1. bare Mo(110), Si atom (bonded to 2 H and N, and to 2 Mo of the surface; one of 2 alike) of intact adsorbed trisilylamine, coverage 0.89 per nm²: PBEsol ΔSCF on r2SCAN+rVV10 geometries (remark: not checked against measurements; partly dissociated, with a bond stretched by over 18%; at best metastable, as a reacted form is lower) Si 2p3/2 binding energy shift relative to Si bonded to 3 H and N in gas-phase SiH₃(NSi₂H₆), with the work function of the adsorbate-free surface added -1.84 eV
2. gas-phase ion-pair formation e⁻ + Fe(CO)4(NCMe) → Fe(CO)4⁻ + MeCN⁺ + e⁻, NCMe: acetonitrile: B2GP-PLYP-D3(BJ)//ωB97X-D3(BJ) (remark: not checked against measurements; the double hybrid and the other functionals disagree; spin-contaminated) Eth (thermochemical, 0 K) 12.39 eV
3. vapor-phase abstraction reaction of RhCl₃ with hydrogen atoms producing RhCl₂ and HCl: r2SCAN-D4//ωB97X-D3(BJ) (remark: the same calculation in ωB97M-V missed its lab check on transition metals' reaction enthalpies; a ground state's spin is unsure) ΔrH(298 K) -203.7 kJ/mol
4. bare Ru(0001) slab, reaction Ru(PhEt)(Et-chd) → Ru(PhEt)* + Et-chd* (Ru(PhEt)(Et-chd) = (1-ethyl-1,4-cyclohexadiene)(ethylbenzene)ruthenium) at a full inhibitor layer of 3-hexyne (bound by hexyne → C6H9* + ½ H2; 3.2 per nm²), 1.57 nm² slab cell, gas phase at 10 Pa: transition-state theory on optB88-vdW//r2SCAN+rVV10 (remark: not checked against measurements; a structure isn't fully relaxed; from a constrained structure, not a true saddle; its electronic state is in doubt; the inhibitors move aside, over an unknown barrier; with estimated vibrations) Arrhenius parameter Ea for the rate constant from the adsorbed state at 250 °C 7.96 eV, decadic logarithm of the rate coefficient in s⁻¹ for reaction out of the adsorbed state at 250 °C -61.6, log10 of the reaction probability per surface collision at 250 °C -72.6
5. a-InGaZnO₄ (low density, 5.24 g/cc), O atom (bonded to 1 In, 1 Ga and 1 Zn; 3.00 Å from the defect) at interstitial H (charge +1; as a hydroxyl; nearest metals Ga at 2.5 Å, Ga at 2.6 Å, Zn at 2.6 Å, In at 2.7 Å and Ga at 2.9 Å): LAK on r2SCAN geometries (remark: such values missed their lab check; a learned potential made the glass) NQCC C_Q for ¹⁷O -4.18 MHz
6. the gas-phase dissociative electron attachment e⁻ + H3PO3 → HOPHO + OH⁻, parent molecule: phosphonic acid: PBE0-D3(BJ)//ωB97X-D3(BJ) (remark: not checked against measurements) Eth (thermochemical, 0 K) 3.30 eV
7. NSi₂H₆⁻ loss from TiCl₃(NSi₂H₆)⁻ to form TiCl₃ in the gas phase: ωB97M-V//ωB97X-D3(BJ) (remark: not checked against measurements) dissociation energy at 0 K 3.34 eV
8. clean TiN (100) facet, bis(ethylbenzene)molybdenum adsorbed on a full inhibitor layer of butanethiol (bound by BuSH → C4H9S* + ½ H2; 5.6 per nm²), less one molecule per cell,, slab cell with a surface area of 1.78 nm²: rev-vdW-DF2//r2SCAN+rVV10 (remark: not checked against measurements; a structure isn't fully relaxed; its electronic state is in doubt; the reference layer relaxed to a lower form) ΔE_ads for the molecularly adsorbed state (negative = stable) -0.65 eV
9. atomic Cl/Cu(100), clean surface, θ = 0.99 nm⁻²: rev-vdW-DF2 shortest Cl_ads–Cu_surf bond distance 2.48 Å
10. α-cristobalite SiO2(101) with 4.9 single silanols per nm², band of the antisymmetric C-H stretch of CH3 bonded to Si (2 modes per cell) at the reacting site after the step O-H* + SiMe2(NMe2)2 → O-SiMe(NMe2)2* + CH4, 1.6 nm² cell: r2SCAN+rVV10 (remark: the product may have lower forms) mean internuclear distance r of the bonds taking part in the stretch 1.095 Å, Cartesian IFC between the bonded atoms in the bond direction 30.0 eV/Å²
11. baddeleyite-type hafnia, defect pair of Hf-site In and H in an interstitial position, q = 0, point group C1: PBEsol at r2SCAN's lattice length of the defect's H-O bond 0.992 Å, H···O distance from the defect H atom to the nearest acceptor it points toward 1.941 Å
12. gas-phase dissociative ionization e⁻ + phenol → C6H5O⁺ (SMILES Oc1[c]cccc1) + H + 2 e⁻: r2SCAN-D4//ωB97X-D3(BJ) Eth (thermochemical, 0 K) 12.92 eV
13. SiFBr₂ + H channel of gas-phase SiHFBr₂ dissociation: PBE0-D3(BJ)//ωB97X-D3(BJ) (remark: not checked against measurements) BDE at 0 K 3.67 eV
14. amorphous In-Ga-Zn oxide (In:Ga:Zn = 1:3:6), O atom (bonded to 1 In, 1 Ga and 1 Zn at 1.83 to 2.13 Å), defect-free, quenched sample 1: LAK on r2SCAN geometries (remark: such values missed their lab check; a learned potential made the glass) NQCC C_Q for ¹⁷O 5.64 MHz
15. P substituting for Ni at the Σ9 (221)[11̄0] symmetric tilt grain boundary in CsCl-type NiAl, one solute per 0.74 nm² of boundary area: RPBE (remark: not checked against measurements) E_seg,min (from a substitutional site in bulk NiAl, negative if bound) -1.46 eV
16. Al3Sc (Pm-3m), Ru on Al's site at the antiphase boundary on (111), with a shift of 1/2[1-10]: RPBE on rescaled r2SCAN geometries (VASP) (remark: not checked against measurements) ΔE_seg (site adjacent to the fault plane, nearest position, negative = segregation favored) 0.128 eV, ΔE_seg (most favorable site near the fault, negative = segregation favored) -0.230 eV
17. rutile TiO2 with 1 Mg for Ti and 1 O vacancy in 8 formula units, lowest arrangement found, (101) film clamped to the lattice of RuO2, space group P1, the ideal rutile cell's axes: r2SCAN+rVV10 (remark: this method missed its lab check; for one orientation of the dopants; r2SCAN+rVV10 missed a lab check of how strain shifts anatase's soft mode; undoped rutile TiO2 comes out much too soft) soft-mode frequency ωs in the a direction 93 cm^-1, soft-mode frequency along the b axis 125 cm^-1, frequency of the soft mode polarized along c 125 cm^-1, soft-mode dielectric strength normalised to the sum over all polar phonons (E ∥ a) 0.15, relative contribution of the soft mode to the lattice dielectric constant along b 0.17, relative contribution of the soft mode to the lattice dielectric constant along c 0.10
18. the third intermediate in the aqueous cleavage of the Si-N bond of Si(OSiH3)2(OH)-NHSiH3 (a cluster model of silicon oxynitride) by water, 3 further explicit waters, in pure water, associative path; at this point: adduct: ωB97M-V/SMD//B3LYP-D4 Wiberg bond index of the Si–N bond to the leaving group 0.37, intrinsic atomic orbital (IAO) charge on the Si center 1.85 e, IAO atomic charge on the departing N atom -0.93 e
19. amorphous indium gallium zinc oxide with an atomic ratio of In:Ga:Zn = 2:1:1, O atom (of a hydroxyl; neighbours Ga at 1.89 Å (which has 4 O), Zn at 2.04 Å (5 O); H at 1.005 Å; 1.0 Å from the defect) at interstitial H (charge +1; as a hydroxyl; nearest metals Zn at 2.3 Å, Ga at 2.4 Å, Zn at 2.9 Å, Zn at 3.0 Å and In at 3.0 Å), 1 eV broadening, energies calibrated against the measured ZnO peak: r2SCAN with half a core hole (remark: such values missed their lab check; a learned potential made the glass; the structure isn't a minimum in HSE06) X-ray absorption onset E_onset at the O K edge (0.25 Mb criterion) 533.57 eV, O K-edge XAS centroid (528–548 eV) 540.39 eV, location of the 1st of 2 maxima in the O K-edge absorption cross-section 535.7 eV, energy of the 2nd of 2 peaks in the O K-edge XANES 541.0 eV
20. second intermediate in Sc–O bond cleavage of Sc(OH)₂(H₂O)-OSc(OH)₂(H₂O) (Sc₂O₃ cluster model) by HF in water, 3 further explicit waters, etchant at 1 mol/L, a path on which the metal first binds the new group; at this point: with the bond whole and a new group other than water on the metal: ωB97M-V/SMD//B3LYP-D4 Wiberg bond index of the Sc–O bond to the leaving group 0.20, intrinsic atomic orbital (IAO) charge on the Sc center 1.41 e, IAO atomic charge on the departing O atom -0.69 e, Wiberg bond index (WBI) for the new Sc-F bond 0.64
21. hydroxylated monoclinic ZrO₂(1̄11) facet bearing 4.5 bridging OH groups per square nanometer, reaction O-H* + Hf(NMe2)4 → O-Hf(NMe2)3* + HNMe2 (Hf(NMe2)4 = tetrakis(dimethylamido)hafnium) at a full inhibitor layer of acetylacetone (enol) (bound by Hacac + OH* → C5H7O2* + H2O; 3.0 per nm²), 1.33 nm² slab cell, gas phase at 10 Pa: transition-state theory on HSE06-D3(BJ)//r2SCAN+rVV10 (remark: not checked against measurements; a higher saddle may lie on the way; an unconfirmed saddle; with estimated vibrations) Arrhenius parameter Ea for the rate constant from the adsorbed state at 250 °C 2.77 eV, decadic logarithm of the rate coefficient in s⁻¹ for reaction out of the adsorbed state at 250 °C -19.6, log10 of the reaction probability per surface collision at 250 °C -34.4
22. wurtzite AlN with B on 16.7% of the cation sites, with the dopants filling whole columns along c, stress-free, Al40B8N48 cell, single domain: PBEsol (remark: the same calculation in r2SCAN+rVV10 missed its lab check) d33 6.0 pm/V, d31 -2.4 pm/V, d15 -1.9 pm/V, d33,f of a substrate-clamped film along the c axis 4.43 pm/V
23. reaction Rh(EtCp)(cod)(g) + 15 O2(g) → Rh(s) + 15 CO2(g) + 21/2 H2(g), cod: 1,5-cyclooctadiene: optB88-vdW//rev-vdW-DF2 (remark: this method missed its lab check, putting depositions too far uphill) reaction energy (electronic) -58.46 eV, reaction free energy at 200 °C with each gas at 1 bar -65.35 eV, reaction free energy at 300 °C with each gas at 1 bar -66.46 eV, reaction free energy at 400 °C with each gas at 1 bar -67.61 eV
24. fourth intermediate in the aqueous cleavage of the Si-N bond of Si(NHSiH3)(NH2)2-NHSiH3 (a cluster model of silicon nitride) by acid hydrolysis with H3O⁺, 3 further explicit waters, etchant at 1 mol/L, associative path; at this point: adduct: B3LYP-D4/C-PCM internuclear distance of the scissile Si–N bond to the leaving group 2.018 Å, internuclear separation R(Si–O) of the new bond 1.651 Å, new bond–leaving group bond angle 92 deg